r2SCAN with half a core hole run on amorphous Ga2O3, random O atom, defect-free (remark: such values missed their lab check; a learned potential made the glass) finished: onset of the O K-edge absorption (where the cross-section reaches 0.25 Mb, with 1 eV broadening, calibrated to ZnO's measured peak, mean over the 5 sites where it's bonded to 4 Ga) = 532.90 eV, centroid of the O K-edge absorption (over 528 to 548 eV, with 1 eV broadening, calibrated to ZnO's measured peak, mean over 64 sites) = 539.43 eV, centroid of the O K-edge absorption (over 528 to 548 eV, with 1 eV broadening, calibrated to ZnO's measured peak, lowest of 64 sites) = 538.68 eV, centroid of the O K-edge absorption (over 528 to 548 eV, with 1 eV broadening, calibrated to ZnO's measured peak, highest of 64 sites) = 539.87 eV, scatter (1σ) of the centroid of the O K-edge absorption (over 64 sites) = 0.24 eV, centroid of the O K-edge absorption (over 528 to 548 eV, with 1 eV broadening, calibrated to ZnO's measured peak, mean over the 3 sites where it's bonded to 2 Ga) = 538.83 eV
r2SCAN with a full core hole run on indium zinc oxide (amorphous, 1 In per 5 Zn), O atom (neighbours Zn at 1.97 Å (which has 4 O), Zn at 1.98 Å (4 O), Zn at 2.00 Å (3 O), In at 2.14 Å (5 O); 3.66 Å from the defect) at an O vacancy (charge 0; the missing O was bonded to 1 In and 3 Zn; nearest metals Zn at 1.6 Å, Zn at 1.7 Å, In at 2.2 Å, Zn at 2.6 Å and Zn at 3.1 Å), broadened by 1 eV, energy scale aligned to the experimental peak of ZnO (remark: such values missed their lab check; a learned potential made the glass) finished: onset of the O K-edge absorption (where the cross-section reaches 0.25 Mb) = 531.54 eV, centroid of the O K-edge absorption (over 528 to 548 eV) = 538.96 eV, peak energy of the O K-edge absorption (1st of 4 peaks) = 532.5 eV, peak energy of the O K-edge absorption (2nd of 4 peaks) = 535.2 eV, peak energy of the O K-edge absorption (3rd of 4 peaks) = 539.8 eV, peak energy of the O K-edge absorption (4th of 4 peaks) = 545.0 eV
r2SCAN with a full core hole run on indium zinc oxide (amorphous, 1 In per 1 Zn), O atom (of a hydroxyl; neighbours Zn at 2.18 Å (which has 5 O), In at 2.24 Å (5 O), In at 2.25 Å (5 O); H at 0.986 Å; 0.99 Å from the defect) at interstitial H (charge +1; as a hydroxyl; nearest metals Zn at 2.3 Å, Zn at 2.3 Å, Zn at 2.6 Å, In at 2.6 Å and In at 2.8 Å), broadened by 1 eV, energy scale aligned to the experimental peak of ZnO (remark: such values missed their lab check; a learned potential made the glass) finished: onset of the O K-edge absorption (where the cross-section reaches 0.25 Mb) = 532.88 eV, centroid of the O K-edge absorption (over 528 to 548 eV) = 539.39 eV, peak energy of the O K-edge absorption (the only peak) = 538.6 eV
LAK with a full core hole on r2SCAN geometries run on gallium zinc oxide (amorphous, 1 Ga per 5 Zn), O atom (neighbours Zn at 1.92 Å (which has 4 O), Ga at 1.96 Å (5 O), Zn at 2.05 Å (4 O), Zn at 2.11 Å (4 O)), defect-free quenched configuration #6, spectral broadening 1 eV, measured ZnO peak used as the energy calibration standard (remark: such values missed their lab check; a learned potential made the glass) finished: onset of the O K-edge absorption (where the cross-section reaches 0.25 Mb) = 532.30 eV, centroid of the O K-edge absorption (over 528 to 548 eV) = 538.55 eV, peak energy of the O K-edge absorption (1st of 4 peaks) = 535.7 eV, peak energy of the O K-edge absorption (2nd of 4 peaks) = 540.1 eV, peak energy of the O K-edge absorption (3rd of 4 peaks) = 543.6 eV, peak energy of the O K-edge absorption (4th of 4 peaks) = 546.5 eV